{"compound": "rock salt GaN with Mg on 4.17% of the cation sites and Si on 4.17% of the cation sites", "system": "stress-free, one quasi-random Ga44Mg2Si2N48 cell", "method": "HSE06 on r2SCAN+rVV10 geometries", "remark": "this method missed its lab check", "calculated band-gap energy (counting any defect levels) [eV]": 1.97}
{"compound": "tetragonal (P42/nmc) Hf0.5Zr0.5O2 co-doped with Gd on 6.25% and Ce on 3.12% of the cation sites, with compensating vacancies on 1.56% of the O sites", "system": "zero pressure, one Zr15Hf14Gd2CeO63 SQS", "method": "HSE06 on r2SCAN+rVV10 geometries", "remark": "not checked against measurements; 4f levels left out", "calculated band-gap energy (counting any defect levels) [eV]": 3.95}
{"compound": "La-doped tetragonal (P42/nmc) HfO2 with La on 12.5% of cation sites and compensating vacancies on 3.12% of O sites", "system": "Hf28La4O62 SQS supercell, one configuration, matched to the polar phase's (111) plane at +2% biaxial strain, own lowest-energy orientation", "method": "HSE06 on r2SCAN+rVV10 geometries", "remark": "not checked against measurements; the tetragonal cell is distorted, and is tetragonal only on average", "calculated band-gap energy (counting any defect levels) [eV]": 5.80}
{"compound": "sphalerite-type Al0.75Sc0.25N with Y occupying 2.08% of the cation sublattice", "system": "zero pressure, one Al35Sc12YN48 SQS", "method": "r2SCAN", "remark": "the same calculation in HSE06 missed its lab check", "calculated band-gap energy (counting any defect levels) [eV]": 3.25}
{"compound": "polar orthorhombic (Pca21) HfO2 with In on 6.25% of the cation sites and compensating vacancies on 1.56% of the O sites", "system": "(111) film at -2% biaxial strain, one quasi-random Hf30In2O63 cell", "method": "PBEsol", "remark": "not checked against measurements", "calculated band-gap energy (counting any defect levels) [eV]": 3.51}
{"compound": "rutile cell of 8 TiO2 formula units in which 1 Al and 1 Ta occupy Ti sites", "system": "pseudomorphic (110) film on IrO2, lowest-energy arrangement identified, monoclinic Cm", "method": "HSE06 on r2SCAN+rVV10 geometries", "remark": "not checked against measurements; for one orientation of the dopants", "calculated band-gap energy [eV]": 3.63}
{"compound": "anion-doped polar o-ZrO2 with 3.12% of the anion sites occupied by N and 1.56% of the O sites vacant as charge compensation", "system": "supercell of Zr32O61N2, σ_ij = 0 for all components", "method": "HSE06", "remark": "not checked against measurements", "calculated band-gap energy (counting any defect levels) [eV]": 4.71}
{"compound": "layered hexagonal AlN co-doped with 4.17 cat% Mg and 4.17 cat% Si, held flat", "system": "zero pressure, one Al44Mg2Si2N48 SQS", "method": "HSE06 on r2SCAN+rVV10 geometries", "remark": "this method missed its lab check", "calculated band-gap energy (counting any defect levels) [eV]": 4.56}
{"compound": "GaN in the flat-layer P6_3/mmc-type hexagonal structure (planarity imposed), 16.7% of cation sites occupied by Nd", "system": "zero pressure, one Ga40Nd8N48 SQS", "method": "PBEsol", "remark": "the same calculation in HSE06 missed its lab check; 4f levels left out", "calculated band-gap energy (counting any defect levels) [eV]": 1.07}
{"compound": "Al0.67Sc0.33N in the NaCl (B1) structure containing 8.33% boron on the metal sites", "system": "zero pressure, one Al28Sc16B4N48 SQS", "method": "HSE06 on r2SCAN+rVV10 geometries", "remark": "this method missed its lab check", "calculated band-gap energy (counting any defect levels) [eV]": 2.80}
{"compound": "Si-substituted anatase TiO2 (1 Si on Ti sites per 8 formula units)", "system": "P-42m phase, no external stress", "method": "LDA", "remark": "not checked against measurements", "calculated band-gap energy [eV]": 1.77}
{"compound": "rock-salt CaO", "space_group": "Fm-3m", "method": "LDA", "remark": "this method missed its lab check", "calculated band-gap energy [eV]": 3.44, "lab value": "band gap = 7.0 eV (NaCl type, approximate value)"}
{"compound": "tetragonal (P42/nmc) Hf0.5Zr0.5O2 with La on 12.5% of the cation sites and compensating vacancies on 3.12% of the O sites", "system": "stress-free, one quasi-random Hf14Zr14La4O62 cell", "method": "HSE06", "remark": "not checked against measurements; the tetragonal cell is distorted, and is tetragonal only on average", "calculated band-gap energy (counting any defect levels) [eV]": 5.60}
{"compound": "tetragonal (P42/nmc) ZrO2 co-doped with Al on 3.12% and Ga on 3.12% of the cation sites, with compensating vacancies on 1.56% of the O sites", "system": "zero pressure, one Zr30AlGaO63 SQS", "method": "r2SCAN+rVV10", "remark": "not checked against measurements", "calculated band-gap energy (counting any defect levels) [eV]": 4.38}
{"compound": "vacancy-compensated Cd-doped Pca2₁ HfO2, Cd on 6.25% of cation sites and vacancies on 3.12% of O sites", "system": "zero pressure, one Hf30Cd2O62 SQS", "method": "r2SCAN+rVV10", "remark": "not checked against measurements", "calculated band-gap energy (counting any defect levels) [eV]": 3.54}
{"compound": "polar orthorhombic ZrO2 containing Si on 3.12% of cation sites and uncompensated V_O on 3.12% of O sites", "system": "zero pressure, one Zr31SiO62 SQS", "method": "HSE06 on r2SCAN+rVV10 geometries", "remark": "not checked against measurements", "calculated band-gap energy (counting any defect levels) [eV]": 1.86}
{"compound": "Co-substituted m-phase ZrO2 (P21/c) with a Co cation fraction of 6.25% and a compensating O-vacancy fraction of 3.12%", "system": "zero pressure, one Zr30Co2O62 SQS", "method": "HSE06", "remark": "not checked against measurements", "calculated band-gap energy (counting any defect levels) [eV]": 4.48}
{"compound": "monoclinic (P21/c) ZrO2 with Y on 6.25% of the cation sites and compensating vacancies on 1.56% of the O sites", "system": "clamped to the polar phase's (111) plane at +1% biaxial strain, in its own lowest orientation, one quasi-random Zr30Y2O63 cell", "method": "HSE06 on r2SCAN+rVV10 geometries", "remark": "not checked against measurements", "calculated band-gap energy (counting any defect levels) [eV]": 5.05}
{"compound": "Al/Ta co-doped orthorhombic Pbcn HfO2 with 3.12% Al and 3.12% Ta on the cation sites", "system": "zero pressure, one Hf30AlTaO64 SQS", "method": "PBEsol", "remark": "not checked against measurements", "calculated band-gap energy (counting any defect levels) [eV]": 4.20}
{"compound": "polar orthorhombic (Pca21) Hf0.75Zr0.25O2 with Al on 12.5% of the cation sites and compensating vacancies on 3.12% of the O sites", "system": "stress-free, one quasi-random Hf21Zr7Al4O62 cell", "method": "HSE06", "remark": "not checked against measurements", "calculated band-gap energy (counting any defect levels) [eV]": 5.51}
{"compound": "bilayer H-MoTe2 at 0° twist with the stacking sequence AbA BcB", "system": "P_⊥ = 4 GPa, sites bottom → top, anions uppercase", "method": "rev-vdW-DF2 with spin-orbit coupling", "remark": "not checked against measurements", "calculated band-gap energy [eV]": 0.59}
{"compound": "tetragonal (P42/nmc) ZrO2 with Sb on 6.25% of the cation sites and compensating vacancies on 1.56% of the O sites", "system": "stress-free, one quasi-random Zr30Sb2O63 cell", "method": "HSE06", "remark": "not checked against measurements; the tetragonal cell is distorted, and is tetragonal only on average", "calculated band-gap energy (counting any defect levels) [eV]": 4.13}
{"compound": "wurtzite AlN alloyed with Ca and Hf at 8.33% and 8.33% of the cation sites, respectively", "system": "(0001) film, equibiaxial strain -2%, one SQS realization, cell contents Al40Ca4Hf4N48", "method": "HSE06 on r2SCAN+rVV10 geometries", "remark": "this method missed its lab check", "calculated band-gap energy (counting any defect levels) [eV]": 3.65}
{"compound": "anatase-phase TiO2", "system": "pseudomorphic (101) layer, equibiaxial strain -1%, crystal symmetry C2/m", "method": "HSE06 on r2SCAN+rVV10 geometries", "remark": "not checked against measurements", "calculated band-gap energy [eV]": 3.69}